{"formula": "EuS", "sg": "Fm3̄m", "xc": "DFT (PBEsol)", "calculated bandgap energy [eV]": 0.0, "measured": "optical gap = 1.64 eV (298 K, absorption edge, optical absorption)"}
{"formula": "ScAlCTe", "sg": "R3m", "case": "neutral hydrogen in an interstitial position, 28-atom cell, from the pure elements", "xc": "PET-OMat-S (machine-learned potential)", "formation enthalpy [eV]": -0.5}
{"formula": "RbMgH3", "sg": "Pm-3m", "case": "neutral Mg interstitial, 40-atom cell", "xc": "DFT (r2SCAN)", "calculated max. energy gap near EF [eV]": 2.080, "calculated energy of the lowest unoccupied state relative to the highest occupied state [eV]": 0.876}
{"formula": "LaYV2O8", "sg": "I-4m2", "xc": "DFT (PBEsol)", "effective mass of electrons [mₑ]": 1.14}
{"formula": "Y3In2N5", "sg": "Immm", "xc": "MACE-MPA-0 (machine-learned potential)", "Debye temperature from elastic wave velocities [K]": 510.4}
{"formula": "hexagonal close-packed Rh", "case": "(101̄1) slab, 8.2 Å film", "xc": "optB88-vdW", "DOS within ~0.2 eV of EF [states/eV per atom]": 1.773}
{"formula": "ordered In₀.₂Ga₀.₄Al₀.₄Sb", "sg": "R3m", "xc": "PET-OMat-S+D3(BJ) (machine-learned potential)", "bulk elastic modulus [GPa]": 50}
{"formula": "rock-salt NbC", "sg": "Fm3̄m", "xc": "DFT (PBE)", "formation energy per atom [eV per atom]": -0.6, "measured": "formation enthalpy = -138.9 kJ/mol (298 K)"}
{"formula": "thortveitite-type Sc₂Si₂O₇", "case": "titanium atom occupying a scandium lattice site, 1 in 10", "xc": "RPBE", "remark": "doubtful: it includes the strain energy of another functional's geometry", "substitutional energy [eV]": 2.4}
{"formula": "MgZn₂SiO₅", "sg": "P4/nmm", "xc": "DFT (PBE)", "remark": "doubtful: the cell and its end members may not have kept one structure", "Zn₃SiO₅–Mg₃SiO₅ mixing energy (P4/nmm endmembers as reference) [meV per atom]": 5.560}
{"formula": "MnP-type NiSi", "sg": "Pnma", "case": "tin atom occupying a silicon lattice site, 1 in 16", "xc": "RPBE", "DOS within ~0.4 eV of EF [states/eV per atom]": 0.301}
{"formula": "LiMg₇", "sg": "P6̄m2", "case": "(112̄0) slab, 7.9 Å film", "xc": "MACE-MPA-0 (machine-learned potential)", "surface energy σ [J/m2]": 0.7}